DFT results

monoclinic MgCu2SiS3Se in Cm, Cl substitutional on S (Cl_S) (site 1 of 2), substituted fraction x = 1/15 by HSE06 => ΔE_sub 1.33 eV
GaAlO2 in R-3m, Pb substituting for Al, 14.3% Pb by r2SCAN => a-axis lattice constant 2.876 Å, c lattice constant 18.77 Å, average nearest-neighbor distance at the 6-coordinate dopant site 2.120 Å, relative change in mean atomic volume 8.815 %